Simulation summary

According to DFT-PBEsol, Al3 Cu3 Ni2 in P4mm has a unit cell dimension a of 3.058 Å, a lattice constant c of 10.46 Å, a density of 6.607 g/cc and an average nearest-neighbor distance ⟨d_NN⟩ of 2.462 Å.

At the r2SCAN+SOC level, MgZnAsF in P3m1 shows an effective mass of electrons of 0.24 mₑ.